Q: What does DFT-PBE give for BaF2HfO2 (R3m) (under 3 GPa pressure)?
A: The a-axis length is 3.850 angstrom, the unit-cell parameter c is 20.36 angstrom, the ρ is 7.354 g/cm^3, the mean distance to the closest neighbouring atom is 2.200 angstrom, the shortest F–neighbor distance in the first coordination shell is 2.219 angstrom and the distance from fluorine to the furthest atom in its first coordination sphere is 2.882 angstrom.